Calculated properties

crystal; system; method; remark; result
Cu(111) (clean surface); "H2O adsorbed on a full inhibitor layer of butyl(dimethylamino)dimethylsilane (bound by SiMe2(nBu)(NMe2) → SiC8H20N* + ½ H2; 1.3 per nm²), cell footprint 1.48 nm²"; r2SCAN+rVV10; -; "adsorption-induced change in cell dipole moment, positive with the positive end outward -0.19 e Å; adsorption-induced work function change 0.23 eV; zero-point energy (ZPE) contribution to the adsorption energy 0.03 eV; entropy change on adsorption (harmonic approximation, 250 °C, 1 bar) -100 J/(mol K)"
bare TiN(100) surface; "reaction Mo(cht)(CO)3 → C10H7MoO3* + H* (by C-H scission, on the surface's metal atoms; Mo(cht)(CO)3 = tricarbonyl(cycloheptatriene)molybdenum) at a full inhibitor layer of pyridine (bound by pyridine → C5H4N* + ½ H2; 4.5 per nm²), less one molecule per cell,, cell footprint 1.78 nm², gas pressure set to 10 Pa"; transition-state theory on rev-vdW-DF2//r2SCAN+rVV10; "not checked against measurements; a product has no bond to the surface, and might desorb; assumes that the H is carried off; its electronic state is in doubt; with estimated vibrations"; "log10 of the net rate per site in s⁻¹ at 150 °C, for this reaction in the absence of competing ones -26.7; log10 of the net rate per site in s⁻¹ at 250 °C, for this reaction in the absence of competing ones -22.2; log10 of the net rate per site in s⁻¹ at 350 °C, for this reaction in the absence of competing ones -19.2"
bare W(110); "TaCl5 adsorbed on a full inhibitor layer of butanethiol (bound by BuSH → C4H9S* + ½ H2; 6.1 per nm²), less one molecule per cell,, 1.48 nm² cell"; transition-state theory on r2SCAN+rVV10; "not checked against measurements; it binds more strongly between the inhibitors; rates may be too high at low temperature; the adsorbed precursor is ionized, so this holds only at about one per cell; the reference layer relaxed to a lower form; with estimated vibrations"; "Arrhenius activation energy of molecular desorption at 400 °C 0.86 eV; log10 of the frequency factor for molecular desorption in s⁻¹ at 400 °C 16.7; log10(k_des/s⁻¹) for molecular desorption at 250 °C 8.4; log10(k_des/s⁻¹) for molecular desorption at 400 °C 10.3; log10(k_des/s⁻¹) for molecular desorption at 550 °C 11.4"
amorphous SiO2 with 4.1 OH per nm²; "reaction [C2H3O2]* + RuCpEt(CO)2 → [C2H3O2]Ru(C5H5)Et(CO)* + CO (RuCpEt(CO)2 = dicarbonyl(cyclopentadienyl)(ethyl)ruthenium) at a full inhibitor layer of acetic acid (bound by AcOH + OH* → C2H3O2* + H2O; 3.4 per nm²), 1.45 nm² cell, gas at 10 Pa"; transition-state theory on HSE06-D3(BJ)//r2SCAN+rVV10; "not checked against measurements; an unconfirmed saddle; one patch of a glass that a learned potential made; the slab has a lower form; with estimated vibrations"; log10[k(250 °C)/s⁻¹] for the adsorbed precursor state reacting -11.9
Ru(0001) (clean surface); "RuO4 adsorbed on a full inhibitor layer of butanoic acid (bound by nPrCOOH → C4H7O2* + ½ H2; 6.3 per nm²), cell footprint 1.57 nm²"; r2SCAN+rVV10; "not checked against measurements; it binds more strongly between the inhibitors; the adsorbed precursor is ionized, so this holds only at about one per cell"; molecular adsorption energy (negative if bound) -0.84 eV
amorphous HfO2 with 6.7 OH per nm²; "reaction C2H5* + H2O → C2H6O + H* at a full inhibitor layer of iodoethane (bound by EtI → C2H5* + I*; 1.7 per nm²), 1.19 nm² cell"; r2SCAN+rVV10; one patch of a glass that a learned potential made; Bader charge on the reacting C atom in the transition state 0.21 e